First-principles data

Task: estimate the HSE06 hybrid DFT result for Mn_{Si} in 3C-SiC (F-43m, #216) (3C polytype, charge -1, spin 2, about Cs symmetry, nucleus: Si with 4 C at 1.82 to 1.89 Å, 3.11 Å from the atom with the most spin, mean of 2 alike) (remark: the isotropic part lacks core polarization).
Answer: ²⁹Si principal hyperfine coupling constant (smallest in magnitude) -5.57 MHz, intermediate-magnitude principal value of the ²⁹Si hyperfine tensor -5.90 MHz and ²⁹Si A-tensor eigenvalue of greatest magnitude -7.14 MHz

Task: estimate the r²SCAN + one-dimensional multiphonon theory with HSE06 coupling result for a Bi-for-Al substitution in rhombohedral perovskite AlLaO3 (total magnetization (μB): 1 for q = +1, 0 for q = 0) (remark: one charge is never the lowest (negative U); depends on where the coupling is taken; such values missed their lab check badly, and real capture can be far faster).
Answer: direct multiphonon hole capture cross-section at 300 K, charge state 0 1.6e-18 cm²

Q: What does a collision-limit estimate on ωB97M-V//PBE0-D3(BJ) give for the gas-phase reaction Cu(hfac)(CNMe) → Cu(hfac) + CNMe (CNMe: methyl isocyanide, hfac: hexafluoroacetylacetonato) (remark: not checked against measurements)?
A: The log10(k∞,max/s⁻¹) at 200 °C is -2.1, the log10(k∞,max/s⁻¹) at 300 °C is 1.4 and the log10(k∞,max/s⁻¹) at 400 °C is 3.8.

Task: estimate the r²SCAN+rVV10 result for the band of the antisymmetric C-H stretch of CH3 bonded to Si (6 modes per cell) at the reacting site before the step O-SiMe3* + AlCl3 → O-AlCl2* + SiMe3Cl (earlier: SiMe3(NMe2) binds at O-H and loses NMe2 as HNMe2) on α-cristobalite SiO2(101) slab bearing 4.9 single silanols (≡Si-OH) per square nanometer of surface (cell area 1.6 nm²) (remark: not checked against measurements).
Answer: infrared intensity per cell for polarization perpendicular to the surface 17 km/mol

Q: What does LAK on r²SCAN geometries give for a Zn atom (bonded to 5 O at 1.99 to 2.08 Å) in a-InGaZnO (In:Ga:Zn = 1:4:1) (pristine, quenched model 5) (remark: such values missed their lab check; a learned potential made the glass)?
A: The ⁶⁷Zn quadrupole coupling C_Q (eQV_zz/h) is 19.2 MHz.

Task: estimate the binary-encounter-Bethe (BEB) theory on G0W0 levels//ωB97X-D3(BJ) result for gaseous [CuF]2 (name: copper monofluoride dimer) (remark: not checked against measurements).
Answer: total ionization cross section at an incident electron energy of 10 eV 0.0489 Å², total ionization cross section at an incident electron energy of 12 eV 0.355 Å², total ionization cross section at an incident electron energy of 15 eV 1.32 Å², total ionization cross section at an incident electron energy of 20 eV 3.14 Å², total ionization cross section at an incident electron energy of 30 eV 5.76 Å² and total ionization cross section at an incident electron energy of 50 eV 8.51 Å²

Task: estimate the r2SCAN meta-GGA result for the Mg_{B}-v_{N} associate in h-BN (P6_3/mmc, #194) (experimental lattice constants, q = -2) (remark: the vacancy's electrons may be shared out unevenly).
Answer: 2-atom average of the N net atomic charge (Bader) at 3.0 Å from the defect center -2.24 e, 2-atom average of the B net atomic charge (Bader) at 3.4 Å from the defect center 2.21 e and 3-atom average of the B net atomic charge (Bader) at 3.5 Å from the defect center 2.21 e

Task: estimate the r2SCAN meta-GGA result for an additional Cl atom in a-W4N (in one cell, at the highest saddle of the easiest endless path, with nearby atoms W 2.29, W 2.33, W 2.37, N 2.58, W 2.58, W 2.83, W 2.90 Å away, without zero-point energy) (remark: not checked against measurements; for H in metallic glasses such barriers are mostly above the measured ones; a learned potential made the glass).
Answer: Ea,perm (per atom, vs. Cl2 gas) 3.19 eV and Ea for diffusion 2.87 eV

Q: What does ωB97X-D3(BJ) give for the reactant complex of the gas-phase ligand exchange Ru(acac)2(CO)2 + BH3 → RuH(acac)(CO)2 + BH2OC(CH3)(CHC(CH3)(O)) (singlet; acac: acetylacetonate)?
A: The entropy minus the summed entropies of the isolated reactants, all at 1 bar and 298 K is -154.8 J/(mol K) and the q_Hirshfeld (first reactant fragment) is 0.39 e.

Task: estimate the ωB97M-V/C-PCM//B3LYP-D4 result for neutral In–As bond hydrolysis in In(OH)2(H2O)–AsH2 (InAs cluster model) in water (microsolvated by 4 additional waters, hydrolysis in pure water) (remark: this method missed its lab check; in ωB97M-V/SMD it lies below a neighboring minimum, so is no barrier from that side; includes the metal's uptake of water; the metal may hold too few waters).
Answer: Gibbs free energy of TS2 (In–As bond cleavage) relative to the separated reactants at 25 °C 29.8 kJ/mol

Task: estimate the HSE06 hybrid DFT result for nitrogen on the oxygen site with added hydrogen near the interface of a-Al2O3 on a-InGaZnO4 (depth in a-InGaZnO4 = 0.2 Å, relative to interface 1) (remark: one site in one model; the passivant doesn't stay bonded at the defect; its depth differs with its charge).
Answer: total spin moment in charge state +4 0.00 μ_B

Task: estimate the RPBE on r²SCAN geometries result for Ag_{Mo} in Mo3Al (Pm-3n, #223) (element-rich limits at μi = μi(pure element) or where a vacancy formation energy reaches zero, other compounds neglected) (remark: not checked against measurements).
Answer: dissolution energy of Ag from bulk Ag (Mo-rich) 2.39 eV and dissolution energy of Ag from bulk Ag (Al-rich) 2.08 eV